P63/mmc Ti2GaN(0001) on I-42d MgSiAs2(110), fit 2 by r2SCAN+rVV10 -> d_min (film–substrate) 2.46 angstrom, interface dipole potential 0.780 eV
KMgH3(110) (Pm-3m) grown on KH(110) (Fm-3m), coincidence cell 2 by r2SCAN+rVV10 with HSE06 band edges -> barrier height for holes going from KMgH3 to KH -0.714 eV, barrier height for electrons going from KH to KMgH3 -1.60 eV
SiSe2(010) (Ibam)/LuNiSb(110) (F-43m) interface by r2SCAN+rVV10 -> interface separation energy 0.882 J/m², d_min (film–substrate) 2.37 angstrom, interface dipole potential 0.910 eV
TiRu(110) (Pm-3m)/Ca2Nb2O7(110) (Fd-3m) interface by r2SCAN+rVV10 -> d_min (film–substrate) 1.79 angstrom, interface dipole potential 1.08 eV
cubic AcVO3 (Pm-3m) by r2SCAN -> shear modulus of elasticity 104 GPa, modulus of elasticity in tension 264 GPa
TiN/ZnTe(110) contact by r2SCAN with HSE06 band edges (remark: this method failed a lab check: a barrier's change between two contacts on one III–V crystal; this method failed a lab check: a barrier's change between two nitrides or other such compounds on Si or Ge) -> n-type SBH 1.47 eV, p-type SBH 0.484 eV
interface between Ru(0001) and LiTaO3(11−20) by r2SCAN+rVV10 -> equilibrium interfacial distance d0 1.66 angstrom
film of ScAl3(110) (Pm-3m) on In2O3(110) (Ia-3) by r2SCAN+rVV10 with HSE06 band edges (remark: this method failed a lab check: a barrier's change between two metals on one substrate) -> n-type SBH -0.601 eV, p-type SBH 3.20 eV
AlO2H(100) (Pnma) grown on Al5C3N(0001) (P63/mmc) by r2SCAN+rVV10 with HSE06 band edges -> barrier height for holes going from AlO2H to Al5C3N -3.91 eV, barrier height for electrons going from Al5C3N to AlO2H 1.64 eV
MgSc2S4(110) (Fd-3m)/YScO3(100) (Pnma) interface by r2SCAN+rVV10 -> interface separation energy 1.11 J/m², d_min (film–substrate) 1.92 angstrom, interface dipole potential 1.16 eV
Ag(110) (Fm-3m)/Ti2Se(100) (Pnnm) interface by r2SCAN+rVV10 -> interface separation energy 2.08 J/m², d_min (film–substrate) 2.55 angstrom, ΔΦ (Ag relative to Ti2Se) 0.369 eV
FePd(001) (P4/mmm)/InGaP2(112) (P-4m2) [zincblende (110)] interface by r2SCAN+rVV10 (remark: this method failed a lab check: work of separation) -> interface separation energy 2.65 J/m²
PbSe(100) (Fm-3m) grown on MgSiAs2(001) (I-42d), coincidence cell 2 by r2SCAN+rVV10 with HSE06 band edges -> barrier height for holes going from PbSe to MgSiAs2 0.557 eV, barrier height for electrons going from MgSiAs2 to PbSe -0.889 eV
P21/m ZrS3(001) on F-43m ZnS(110) by r2SCAN+rVV10 -> interface separation energy 0.325 J/m², d_min (film–substrate) 2.89 angstrom, interface dipole potential -0.821 eV
NaHoS2(0001) (R-3m) grown on Al2O3(100) (C2/m), coincidence cell 2 by r2SCAN+rVV10 with HSE06 band edges (remark: 4f levels left out) -> barrier height for holes going from NaHoS2 to Al2O3 3.71 eV, barrier height for electrons going from Al2O3 to NaHoS2 0.179 eV
Cr(111) (Im-3m)/CdS(0001)A (P63mc) interface by r2SCAN+rVV10 (remark: this method failed a lab check: work of separation) -> interface separation energy 2.40 J/m²
LaMg(110) (Pm-3m)/InSe(0001) (R3m) interface by r2SCAN+rVV10 -> d_min (film–substrate) 2.54 angstrom, interface dipole potential -1.74 eV
film of TiAl3(101) (I4/mmm) on CuGaTe2(110) (I-42d) by r2SCAN+rVV10 with HSE06 band edges (remark: this method failed a lab check: a barrier's change between two metals on one substrate) -> n-type SBH 0.575 eV, p-type SBH 0.625 eV
MoO2(010) (P21/c)/ZrS2(0001) (P-3m1) interface by r2SCAN+rVV10 (remark: this method failed a lab check: work of separation) -> interface separation energy 0.177 J/m²
PtSe2(0001) (P-3m1)/Sb2Te2Se(0001) (R-3m) interface by r2SCAN+rVV10 -> d_min (film–substrate) 3.48 angstrom, interface dipole potential 0.264 eV
YSi2(103) (I41/amd)/As(0001) (R-3m) interface by r2SCAN+rVV10 -> interface separation energy 0.698 J/m², d_min (film–substrate) 2.46 angstrom, ΔΦ (YSi2 relative to As) -0.140 eV
Cd/GaP(110) contact by r2SCAN -> interfacial energy 0.724 J/m²
CaTa4O11(10-12) (P6322)/Cu3TaTe4(110) (P-43m) interface by r2SCAN+rVV10 -> interface separation energy 0.750 J/m², d_min (film–substrate) 1.95 angstrom, interface dipole potential 0.399 eV
Pt3Te4(0001) (R-3m)/Sn(101) (I41/amd) interface by r2SCAN+rVV10 -> interface separation energy 0.753 J/m², d_min (film–substrate) 3.08 angstrom, ΔΦ (Pt3Te4 relative to Sn) 0.608 eV